Calculations on Be2Hf5C4 in P6_3/mmc, No. 194 with r²SCAN yield an atomic volume of 13 Å^3/atom.

With r²SCAN, we obtain for MoSi in P4/nmm, No. 129 a lowest formation energy of an AB + BA antisite defect pair of 3.34 eV.